According to GGA-PBE, magnesium metagermanate (MgGeO<sub>3</sub>) (C2/m, #12) (-0.75% uniaxial strain along [100]) has a longest Ge bond length in the first coordination shell of 1.841 Å and a mean transverse strain ε<sub>trans</sub> of 0.148 %.
According to GGA-PBE, Si<sub>8</sub>C<sub>7</sub>Ge (Pm, #6) (+1% biaxial strain in the (001) plane) has a longest Ge bond length in the first coordination shell of 2.262 Å and a strain component in the direction normal to (001) of -0.291 %.
According to PBE+D3(BJ), Sn<sub>2</sub>GeSe<sub>6</sub> (C2/m, #12) (+1.2% biaxial strain in the (001) plane) has a longest Ge bond length in the first coordination shell of 2.637 Å and a strain component in the direction normal to (001) of -0.872 %.
According to GGA-PBE, CuCo2Ge2 (Pmma) (-0.8% biaxial strain in the (100) plane) has a longest Ge bond length in the first coordination shell of 2.641 Å and a strain component in the direction normal to (100) of 0.590 %.
At the GGA-PBE level, ordered Si<sub>0.5</sub>Ge<sub>0.25</sub>Sn<sub>0.25</sub> (Pmm2, #25) (-1.6% biaxial strain in the (001) plane) shows a longest Ge bond length in the first coordination shell of 2.616 Å and a strain component in the direction normal to (001) of 1.213 %.
According to GGA-PBE, GeHf<sub>2</sub>O<sub>6</sub> (C222, #21) (+1% biaxial strain in the (100) plane) has a longest Ge bond length in the first coordination shell of 1.772 Å and a strain component in the direction normal to (100) of -1.383 %.
According to rev-vdW-DF2, Ge2NF (Aem2) (at 4.5 GPa) has a longest Ge bond length in the first coordination shell of 2.044 Å and a dilatation ΔV/V of -6.600 %.
At the r2SCAN meta-GGA level, GeBiSbTe4 (No. 12) (+0.5% biaxial strain parallel to (010)) shows a longest Ge bond length in the first coordination shell of 2.996 Å and a strain component in the direction normal to (010) of -0.402 %.
According to r2SCAN meta-GGA, Sn<sub>3</sub>GeSi<sub>2</sub>N<sub>8</sub> (Pm, #6) (+1.5% biaxial strain in the (100) plane) has a longest Ge bond length in the first coordination shell of 1.891 Å and a strain component in the direction normal to (100) of -1.165 %.
According to GGA-PBEsol, GeSiO4 (Cmmm) (-1.5% biaxial strain in the (001) plane) has a longest Ge bond length in the first coordination shell of 1.889 Å and a strain component in the direction normal to (001) of 0.915 %.
At the GGA-PBEsol level, PdNiGeSi (Pmn2<sub>1</sub>, #31) (+1.6% biaxial strain in the (001) plane) shows a longest Ge bond length in the first coordination shell of 2.842 Å and a strain component in the direction normal to (001) of -1.642 %.
According to GGA-PBEsol, ZnGeCSe (I2<sub>1</sub>2<sub>1</sub>2<sub>1</sub>, #24) has a longest Ge bond length in the first coordination shell of 1.952 Å.
At the r2SCAN meta-GGA level, platinum germanide (Pt<sub>2</sub>Ge<sub>3</sub>) (Pnma, #62) shows a longest Ge bond length in the first coordination shell of 2.628 Å.
At the rev-vdW-DF2 level, SnGeSSe (Pmc2<sub>1</sub>, #26) shows a longest Ge bond length in the first coordination shell of 2.579 Å.
At the GGA-PBE level, ordered NiSi<sub>0.25</sub>Ge<sub>0.75</sub> (Pm, #6) (+1.5% uniaxial strain along [100]) shows a longest Ge bond length in the first coordination shell of 2.847 Å and a mean transverse strain ε<sub>trans</sub> of -0.541 %.
According to r2SCAN meta-GGA, Ge<sub>3</sub>C (C2/m, #12) (-2% biaxial strain in the (010) plane) has a longest Ge bond length in the first coordination shell of 2.101 Å and a strain component in the direction normal to (010) of 0.975 %.